| Compound | Space group | Method | Result |
|---|---|---|---|
| Ti2TaZn6 | P6/mmm | DFT (r2SCAN) | ρλ along the worst axis 34.8 ×10⁻¹⁶ Ω m² |
| Hf2TiNi2Pd2As4 | Pm, No. 6 | DFT (r2SCAN) | ρλ along the worst axis 514 ×10⁻¹⁶ Ω m² |
| Co2VGe | P63/mmc, No. 194 | DFT (r2SCAN) | ρλ along the worst axis 55.7 ×10⁻¹⁶ Ω m² |
| Y4Sb2AsSe | P2/m, No. 10 | r²SCAN+rVV10 | ρλ along the worst axis 29.1 ×10⁻¹⁶ Ω m² |
| Sc6MoBi2 | P-62m, No. 189 | DFT (r2SCAN) | ρλ along the worst axis 149 ×10⁻¹⁶ Ω m² |
| SrCaCuGa | Amm2 | DFT (r2SCAN) | ρλ along the worst axis 51.5 ×10⁻¹⁶ Ω m² |
| Pd12GeBi3 | P4/mmm, No. 123 | DFT (r2SCAN) | ρλ along the worst axis 20.0 ×10⁻¹⁶ Ω m² |
| Mo2FeGaN | P4/mmm, No. 123 | DFT (r2SCAN) | ρλ along the worst axis 20.6 ×10⁻¹⁶ Ω m²; spin polarization of the current 9 % |